Computed values

| crystal | case | method | C-H distance at the transition state (a bond that the reaction forms) [Å] | Ga-C distance at the transition state (a bond that the reaction breaks) [Å] | As-H distance at the transition state (a bond that the reaction breaks) [Å] | lower bound on the transition state's imaginary frequency [cm-1] |
|---|---|---|---|---|---|---|
| otherwise clean GaAs(110), strained by −1.5% in its plane | reaction CH3* + H* → CH4(g) (recombinative desorption) at two bonded surface atoms (Ga-CH3 and As-H), 1.31 nm² cell | r2SCAN+rVV10 | 1.59 | 2.13 | 1.82 | 1111 |